Calculated properties

formula; case; method; remark; transition-state Bader charge of the reacting Si atom [e]; transition-state Bader charge of the reacting O atom [e]; transition-state Bader charge of the reacting Cl atom [e]; transition-state Bader charge of the reacting H atom [e]
OH-terminated a-SiO₂, 4.1 OH/nm²; etch step (*O)3Si(OH) + HCl(g) → (*O)2SiCl(OH) + *OH (HCl breaking the Si-O back bond), Si site, starting Si-O bonds (Å): 1.59, 1.61, 1.64, 1.65, cell 1.45 nm²; r2SCAN+rVV10; "one patch of a glass that a learned potential made; one site of one small amorphous model; the surface is metastable, as it has a lower form"; 3.29; -1.57; -0.73; 0.66